| compound | case | functional | remark | core-level Ru 3d5/2 binding-energy shift (relative to the substrate's own line) [eV] |
|---|---|---|---|---|
| bare RuAl(110) | surface Ru atom (bonded to H, 6 Al and 4 Ru; 0.1 Å above the adsorbate-free surface's top heavy atom; one of 2 alike) beside intact adsorbed GaEt3, coverage 1.00 per nm² | PBEsol ΔSCF on r2SCAN+rVV10 geometries | its lab check passed, but had no case like this; partly dissociated, with a bond stretched by over 18%; at best metastable, as a reacted form is lower | -0.09 |